Crystal	Space group	Case	Theory	Remark	Energy of substitution [eV]
Ga6SbAs5	P31m	beryllium-on-gallium substitution (BeGa) (site 2 of 3), substituted fraction x = 1/18	r2SCAN meta-GGA	doubtful	0.63
Cu2ZnSnS4	I-4	Be substituting for Zn, 1 in 4	SevenNet-0 (machine-learned potential)	-	-0.45
Sn3Ge8Si3	P1	lead-on-silicon substitution (PbSi) (next to 4 Ge), substituted fraction x = 1/6	GGA-PBEsol	-	0.58
ordered Hf1.5Zr0.5CN	R3m	boron-on-carbon substitution (BC) (next to 3 Hf and 3 Zr), substituted fraction x = 1/8	r²SCAN+D3(BJ)	-	1.04